{"formula": "MoW", "sg": "Cmmm", "xc": "the Boltzmann equation for a metal (r²SCAN, scaled by Ziman's formula, with PBEsol's spin-orbit correction)", "phonon-limited resistivity at 77 K from the Ziman formula (r2SCAN, including any spin-orbit correction) [μΩ cm]": 0.65}